Formula & Symmetry & Case & Method & Strain-induced change in total energy [meV per atom] & Uniaxial stress σ (positive in tension) [GPa] \\
\hline
ordered GaP$_{0.75}$Sb$_{0.25}$ & Amm2 & ε_[100] = +1.5%, uniaxial & PET-OMAD-S (machine-learned potential) & 1.443 & 1.427 \\